Simulation summary

formula & symmetry & system & functional & remark & result & measured \\
\hline
V3MnO8 & C2 & - & HISS & not the ground state & largest atomic spin magnetic moment 4.056 μ_B & - \\
LaIrAl & - & (010) film, about 8 Å thick (on the ordered crystal's own axes), with In for the outermost Al & PBEsol & - & electronic DOS in a window of about ±0.2 eV centered on the Fermi energy 0.789 states/eV per atom & - \\
gadolinium nickelate & R-3c & - & PBEsol & - & C$_{13}$ 141.7 GPa; C$_{33}$ 285.3 GPa; C$_{44}$ 74.39 GPa; largest atomic spin magnetic moment 6.859 μ_B; ν (Hill average) 0.344 & - \\
mercury sulfide(110) surface & P4$_{2}$/mnm & 12.7 Å slab & PBEsol & - & surface energy σ 0.25 J m⁻² & - \\
Rh2Pt3 & I4/mmm & neutral Rh vacancy, 45-atom cell & HSE06 & - & electronic DOS in a window of about ±0.4 eV centered on the Fermi energy 1.093 states/eV per atom & - \\
Mg$_{5}$Si$_{3}$ & I4/mcm & zinc-on-magnesium substitution (ZnMg) (5-fold site), 1 out of 40 & PBEsol & doubtful: the cells may differ in a second way, such as a distortion that only some of them made, so their differences needn't come from the stated change & electronic DOS in a window of about ±0.4 eV centered on the Fermi energy 0.343 states/eV per atom & - \\
HfSn$_{3}$S$_{5}$Se$_{3}$ & Pm & - & r2SCAN+D3(BJ)-ATM & - & computed largest spacing between adjacent energy levels near the Fermi level 0.633 eV; computed highest occupied to lowest unoccupied eigenvalue gap 0.633 eV & - \\
Ti$_{3}$VC$_{2}$Sb$_{2}$(11-20) surface & P3m1 & 4.8 Å slab & r2SCAN & - & work function φ 4.15 eV & - \\
Zr$_{3}$Zn$_{2}$O & P4$_{1}$32 & - & LDA & doubtful: it includes the strain energy of another functional's geometry & ΔH$_{f}$ -1.21 eV per atom & - \\
V$_{3}$Al & Fm-3m & - & HSE06 & - & electronic DOS in a window of about ±0.2 eV centered on the Fermi energy 0.403 states/eV per atom; mean carrier speed at the Fermi energy 2.308 10⁵ m/s & - \\
Ti$_{3}$GaC & Cmmm & neutral gallium self-interstitial (Ga$_\text{i}$), supercell of 30 atoms & LDA & doubtful: the average over energy may be far from the value at the Fermi level itself, and can even change the other way & electronic DOS in a window of about ±0.4 eV centered on the Fermi energy 0.670 states/eV per atom & - \\
Ra2FeTaO6 & Fm-3m & - & AM05+U & not the ground state & largest atomic spin magnetic moment 4.247 μ_B & - \\
YBiO$_{2}$I$_{2}$ & P4mm & freestanding sheet, 1 monolayer & rVV10 & doubtful & CBM depth below vacuum 4.53 eV & - \\
K$_{2}$Sn$_{3}$Te$_{5}$(100) surface & C2/m & 13.6 Å slab & LDA & - & E$_{vac}$ − E$_{VBM}$ 3.81 eV & - \\
Ba$_{2}$Au$_{4}$AlGe$_{3}$ & P-4m2 & neutral aluminum antisite on the gold site (AlAu) (site 3 of 3), supercell of 30 atoms & PBEsol & - & electronic DOS in a window of about ±0.4 eV centered on the Fermi energy 0.442 states/eV per atom & - \\
Al$_{4}$TiGeO$_{10}$ & Amm2 & selenium-on-oxygen substitution (SeO) (next to 2 Al and 1 Ti), 1 out of 30 & TPSSh & - & computed largest spacing between adjacent energy levels near the Fermi level 3.046 eV; computed highest occupied to lowest unoccupied eigenvalue gap 3.046 eV & - \\
CaAuAgIn & F-43m & (110) surface, 4.9 Å film & PBEsol & - & surface energy σ 0.71 J m⁻² & - \\
Hf$_{6}$Ta$_{2}$Si$_{2}$GeC & C2 & - & optB86b-vdW & - & electronic DOS in a window of about ±0.4 eV centered on the Fermi energy 0.410 states/eV per atom & - \\
cesium dibromoiodide(10-10) surface & R-3m & 7.4 Å slab & r2SCAN & - & E$_{vac}$ − E$_{VBM}$ 6.17 eV & - \\
Ag$_{2}$S$_{3}$(010) surface & Fdd2 & 12.3 Å slab & HSE06 & - & CBM depth below vacuum 3.55 eV & - \\
BeZn$_{3}$Se$_{3}$S & R3m & - & PBEsol & - & hole eff. mass (directional harmonic avg.) 0.335 m_e; Voigt–Reuss–Hill shear modulus 34.74 GPa; Hill-averaged Young's modulus 89.72 GPa; largest normal-mode wavenumber at the simulation cell's Brillouin-zone center 477.1 1/cm; mixing energy relative to BeZn$_{3}$Se$_{4}$ and BeZn$_{3}$S$_{4}$ in the P-43m structure 7.544 meV atom⁻¹; ν (Hill average) 0.291 & - \\
Nb$_{8}$W$_{2}$Mo(001) surface & C2/m & 12.2 Å slab & r2SCAN & - & electronic DOS in a window of about ±0.2 eV centered on the Fermi energy 0.902 states/eV per atom & - \\
Co$_{7}$Pt$_{6}$ & R-3m & - & MEAM (force field) & - & lowest q = 0 optical phonon frequency ν$_{opt}$ (minus sign if imaginary) 116.9 1/cm & - \\
Ti$_{2}$HgBr$_{4}$ & C2/m & neutral mercury antisite on the titanium site (HgTi), supercell of 28 atoms & HSE06 & doubtful: the k-mesh, or the interpolation on it, may be too coarse & computed largest spacing between adjacent energy levels near the Fermi level 1.426 eV; computed highest occupied to lowest unoccupied eigenvalue gap 1.426 eV; total magnetic moment per cell 2 μ_B; largest atomic spin magnetic moment 1.122 μ_B & - \\
MoNiAs & P-62m & Ge substituting for As (3-fold site), 1 in 9 & r2SCAN+SOC & doubtful: it includes the strain energy of another functional's geometry & ΔE$_{sub}$ -0.09 eV & - \\
RbYIn2Cl6 & R3 & neutral Y interstitial, 30-atom cell & PBEsol & - & total magnetic moment per cell 1 μ_B; largest atomic spin magnetic moment 0.233 μ_B & - \\
MgLa$_{3}$Al$_{2}$ & P-3m1 & - & r2SCAN & - & a 5.461 angstrom; unit-cell parameter c 13.39 angstrom; ρ$_{calc}$ 4.755 g cm⁻³; average nearest-neighbor distance 3.285 angstrom; closest atom–atom distance 3.243 angstrom & - \\
CdBe$_{2}$Se$_{2}$S & Cc & - & PBEsol & - & hole eff. mass (directional harmonic avg.) 0.420 m_e; mixing energy relative to CdBe$_{2}$S$_{3}$ and CdBe$_{2}$Se$_{3}$ in the Cc structure 5.414 meV atom⁻¹ & - \\
PbGeSn4S4TeSe & Cm & - & PBEsol & - & V/N 25.9 Å³ per atom & - \\
ordered GaAs$_{0.75}$Sb$_{0.25}$ & C222$_{1}$ & silicon-on-arsenic substitution (SiAs) (site 1 of 2), 1 out of 12 & r2SCAN+SOC & - & computed largest spacing between adjacent energy levels near the Fermi level 0.478 eV; computed highest occupied to lowest unoccupied eigenvalue gap 0.000 eV & GaAs0.75Sb0.25 (alloy, F-43m): band gap 1.08 eV (film, 300 K, photoemission) \\
In2NP & P3m1 & neutral In vacancy (site 4 of 6), 36-atom cell, from the pure elements & PBEsol & doubtful & formation energy E$_{f}$ 4.26 eV & - \\
AlB2-type hafnium diboride & - & tantalum-on-hafnium substitution (TaHf), 1 out of 8 & MS-PBEl & - & electronic DOS in a window of about ±0.4 eV centered on the Fermi energy 0.134 states/eV per atom & - \\